First-principles data

When SrLa3Co [Cmmm] is calculated with r²SCAN, the total magnetic moment per atom is 0.00 Bohr magnetons per atom. We ran r²SCAN on ScZnAl [P63/mmc] and found that its total magnetic moment per atom is 0.07 Bohr magnetons per atom. When intermetallic NbMn3Pd12 [P4/mmm] is calculated with r²SCAN, the total magnetic moment per atom is 0.89 Bohr magnetons per atom. When intermetallic VCoPdPt [I-4m2] is calculated with r²SCAN, the total magnetic moment per atom is 0.07 Bohr magnetons per atom. When intermetallic VNi4Zn3 [P4/mmm] is calculated with r²SCAN, the total magnetic moment per atom is 0.00 Bohr magnetons per atom. We ran r2SCAN+U on Rb3NiPu2O9 (rubidium nickel plutonium oxide) [P-3m1] and found that its total magnetic moment per atom is 0.33 Bohr magnetons per atom. When K2PtPu3O12 (potassium platinum plutonium oxide) [P1] is calculated with r²SCAN, the total magnetic moment per atom is 0.11 Bohr magnetons per atom. When Mn3Ba2Sb2O2 [I4/mmm] is calculated with r²SCAN, the total magnetic moment per atom is 0.00 Bohr magnetons per atom. When intermetallic Fe3RhIr3 [P63/m] is calculated with r²SCAN, the total magnetic moment per atom is 0.00 Bohr magnetons per atom. We ran r2SCAN+U on Na3Ag3CuCl8 (sodium silver copper chloride) [C2/m] and found that its total magnetic moment per atom is 0.00 Bohr magnetons per atom. When intermetallic MnPd6Cu2 [C2/m] is calculated with r²SCAN, the total magnetic moment per atom is 0.58 Bohr magnetons per atom. We ran r2SCAN+rVV10 on CdNpBr6 (cadmium neptunium bromide) [C2/m] and found that its total magnetic moment per atom is 0.00 Bohr magnetons per atom. When intermetallic FePt2Cu [Pmmm] is calculated with r²SCAN, the total magnetic moment per atom is 1.01 Bohr magnetons per atom. When CrCo2ZnN (chromium cobalt zinc nitride) [P4/mmm] is calculated with r²SCAN, the total magnetic moment per atom is 0.81 Bohr magnetons per atom. We ran r²SCAN on ordered Zr1.5Ti0.5Zn [P4/mmm] and found that its total magnetic moment per atom is 0.00 Bohr magnetons per atom. When TlCuSeO5H [P21/m] is calculated with r²SCAN, the total magnetic moment per atom is 0.00 Bohr magnetons per atom. We ran r2SCAN+U+rVV10 on Cs2AgCrCl6 [P-3m1] and found that its total magnetic moment per atom is 0.00 Bohr magnetons per atom. When Na2MnTiF8 (sodium manganese titanium fluoride) [Cmmm] is calculated with r2SCAN+U, the total magnetic moment per atom is 0.42 Bohr magnetons per atom. When Mn4O7F [C2] is calculated with r2SCAN+U, the total magnetic moment per atom is 1.08 Bohr magnetons per atom. When Y7AsS5 [Cmcm] is calculated with r²SCAN, the total magnetic moment per atom is 0.05 Bohr magnetons per atom. We ran r²SCAN on Rb2K2PdO4 (rubidium potassium palladium oxide) [C2/m] and found that its total magnetic moment per atom is 0.00 Bohr magnetons per atom. When Na3Ba2UO6 (sodium barium uranium oxide) [C2/m] is calculated with r2SCAN+U, the total magnetic moment per atom is 0.08 Bohr magnetons per atom. We ran r2SCAN+U on TlPuO6Se [P1] and found that its total magnetic moment per atom is 0.00 Bohr magnetons per atom. When CoGeIrO6 [P-31c] is calculated with r2SCAN+U, the total magnetic moment per atom is 0.00 Bohr magnetons per atom. When Li3Sc2NpS6 (lithium scandium neptunium sulfide) [C2/m] is calculated with r²SCAN, the total magnetic moment per atom is 0.00 Bohr magnetons per atom. When intermetallic Sc3Mg2Cu2 [Cmmm] is calculated with r²SCAN, the total magnetic moment per atom is 0.07 Bohr magnetons per atom. When Co3Ni13 [Amm2] is calculated with r²SCAN, the total magnetic moment per atom is 0.94 Bohr magnetons per atom. When TcRb2Cl2F4 [C2/m] is calculated with r²SCAN, the total magnetic moment per atom is 0.00 Bohr magnetons per atom. When intermetallic VPd5Cu2 [I4/mmm] is calculated with r²SCAN, the total magnetic moment per atom is 0.00 Bohr magnetons per atom. When GdRhIn [P-62m] is calculated with r²SCAN, the total magnetic moment per atom is 0.00 Bohr magnetons per atom. When intermetallic TaCr2Pt8 [Immm] is calculated with r²SCAN, the total magnetic moment per atom is 0.00 Bohr magnetons per atom. We ran r²SCAN on FeCoNi2 [P4/mmm] and found that its total magnetic moment per atom is 1.50 Bohr magnetons per atom.